DFT results

TaTi3C4 (Pm-3m, #221) was studied in HSE, where its density of states within about 0.2 eV of the Fermi level equals 0.153 states/eV per atom.
Within TM, Ta2CoAl3 (R-3m, #166) (ε = +1% along [11-20], all other strain components zero) is found to have a density of states within about 0.2 eV of the Fermi level of 0.788 states/eV per atom, an energy relative to the unstrained cell of 1.501 meV/atom and a uniaxial stress, positive in tension of 3.336 GPa.
WMo2 (P4/nmm, #129) (using the TaMo2 cell parameters) was studied in LAK, where its density of states within about 0.2 eV of the Fermi level equals 0.490 states/eV per atom.
RuRh2In (Fm-3m, #225) was studied in DFT-LDA, where its density of states within about 0.2 eV of the Fermi level equals 1.730 states/eV per atom, its mean Fermi velocity equals 1.790 10⁵ m/s, its spin polarisation near the Fermi level equals -31.84 % and its largest spin moment on one atom equals 1.271 μB.
Within r2SCAN+D3(BJ)-ATM, Cu5Ga (Cmmm, #65) ((001) plane strained biaxially by -1%) is found to have a density of states within about 0.2 eV of the Fermi level of 0.296 states/eV per atom, an energy relative to the unstrained cell of 1.316 meV/atom and a mean in-plane stress, positive in tension of -1.474 GPa.
Within OFR2, BaAgN2 (P4/mmm, #123) is found to have a density of states within about 0.2 eV of the Fermi level of 1.088 states/eV per atom and a mean Fermi velocity of 2.932 10⁵ m/s.
CaIrCuZn (R3m) was studied in PBEsol+U, where its density of states within about 0.2 eV of the Fermi level equals 0.430 states/eV per atom and its mean Fermi velocity equals 5.194 10⁵ m/s.
Within r2SCAN+rVV10, ScNbRu4 (F-43m, #216) (using the ScNbCo4 cell parameters) is found to have a density of states within about 0.2 eV of the Fermi level of 0.907 states/eV per atom.
Within GGA-PBEsol, Ti4RuAlC2 (P-6m2) (on the lattice of Zr4RuAlC2) is found to have a density of states within about 0.2 eV of the Fermi level of 0.716 states/eV per atom.
TiRh5 (Cmmm, #65) (-1% uniaxial deformation along [001]) was studied in DFT-LDA, where its density of states within about 0.2 eV of the Fermi level equals 1.044 states/eV per atom, its energy relative to the unstrained cell equals 1.214 meV/atom and its uniaxial stress, positive in tension equals -2.952 GPa.
Within DFT-LDA, Ta3W5 (Cmmm, #65) is found to have a density of states within about 0.2 eV of the Fermi level of 0.472 states/eV per atom.
Si7C (Amm2) (-3% biaxial strain in the (010) plane) was studied in GFN1-xTB (tight binding), where its density of states within about 0.2 eV of the Fermi level equals 0.187 states/eV per atom, its energy relative to the unstrained cell equals 17.65 meV/atom and its mean in-plane stress, positive in tension equals -4.833 GPa.
Within r2SCAN+SOC, CaGe2Zn2 (I4/mmm, #139) (using the CaCu2Zn2 cell parameters) is found to have a density of states within about 0.2 eV of the Fermi level of 0.239 states/eV per atom.
ZnSi3 (P-6m2, #187) was studied in BEEF-vdW, where its density of states within about 0.2 eV of the Fermi level equals 0.381 states/eV per atom, its mean Fermi velocity equals 11.43 10⁵ m/s, its Drude plasma energy (mean over directions) equals 12.45 eV, its Drude plasma energy (in the basal plane) equals 13.18 eV, its Drude plasma energy (along c) equals 10.83 eV and its resistivity times mean free path, ρλ (mean over directions) equals 4.792 10⁻¹⁶ Ω m².
ZrTiPd2Cu2Al2 (P-4m2) was studied in GGA-PBEsol, where its density of states within about 0.2 eV of the Fermi level equals 0.464 states/eV per atom, its shear modulus (Hill average) equals 42.49 GPa, its Young's modulus (Hill average) equals 116.9 GPa, its elastic constant C11 equals 237.9 GPa, its elastic constant C12 equals 85.92 GPa and its elastic constant C13 equals 146.3 GPa.
HfSi2 (hafnium disilicide) (P6222, #180) was studied in AM05, where its density of states within about 0.2 eV of the Fermi level equals 0.345 states/eV per atom.